Calculated properties

Compound	Space group	System	Method	Remark	Result
C8H10N14O4	P-1, no. 2	+2% biaxial strain in the (001) plane, other dimensions held	HSE06+D3	-	theoretical band gap 3.25 eV
TiHf5C2N4	C2/m, no. 12	+1.5% biaxial strain in the (001) plane, other dimensions held	PET-MAD-S 1.6 (machine-learned potential)	-	energy difference ΔE with respect to the unstrained lattice 8.756 meV per atom; mean biaxial stress (tension positive) 7.720 GPa
Ca2LaNbO6	P21/c	-0.5% uniaxial strain along [001]	PBEsol	-	harmonic average of the effective mass of holes over crystal directions 3.185 m_e; energy difference ΔE with respect to the unstrained lattice 0.160 meV per atom; σ_uniaxial (tensile > 0) -0.630 GPa
CdKRbO2	I4mm, no. 107	-	PBEsol	-	lowest Γ-point phonon frequency excluding acoustic modes (imaginary reported as negative) 64.46 cm-1; mean clamped-ion dielectric constant 3.272; onset energy of strong light absorption (abs. coeff. 10/μm) 2.936 eV; spectral reflectance at 589 nm 13.62 %; real refractive index (589 nm) 2.170; optical constant k at λ = 589 nm 0.011
NbLi3S2Se2	Cmm2, no. 35	-1.6% biaxial strain in the (100) plane	PET-OMat-S (machine-learned potential)	-	V/N 29.0 Å3/atom
InPt6	R-3, no. 148	-	WC	doubtful: it includes the strain energy of another functional's geometry	formation energy -0.05 eV per atom
NiPd2Fe3	Imma, no. 74	-0.8% biaxial strain in the (001) plane	PBEsol	-	net magnetization 1.62 μ_B/atom
Pt5AgSe	P4/mmm	-	SevenNet-0 (machine-learned potential)	-	lowest Γ-point phonon frequency excluding acoustic modes (imaginary reported as negative) -26.94 cm-1